DFT results

Calculations on MgZnO2 [P-3m1] (+2.4% uniaxial strain along [11-20], other dimensions held) with PBEsol yield a hole mass (harmonic mean over directions) of 1.200 m_e, an energy relative to the unstrained cell of 4.967 meV/atom and a uniaxial stress, positive in tension of 6.811 GPa.

With r2SCAN, we obtain for MnAu2 [I4/mmm] (+3% biaxial strain in the (001) plane) a density of states within about 0.2 eV of the Fermi level of 0.333 states/eV per atom, a mean Fermi velocity of 8.303 10⁵ m/s, a spin polarisation near the Fermi level of -17.87 % and a largest spin moment on one atom of 4.103 μB. In the lab, unstrained MnAu2 (tetragonal, I4/mmm) shows an ordered moment of 3.04 μB (for Mn, 290 K).